According to r2SCAN+rVV10, PtLi2As (space group No. 216) has a mass per unit volume of 8.72 g/cm^3, an E_coh per atom of 3.79 eV atom⁻¹ and a density of states at the Fermi energy of 0.323 per eV per atom.

According to r2SCAN meta-GGA, Li2CaO2 (space group P-3m1) has a mass per unit volume of 2.75 g/cm^3, an energy relative to the most stable decomposition products of 14 meV/atom and an E_coh per atom of 4.65 eV atom⁻¹.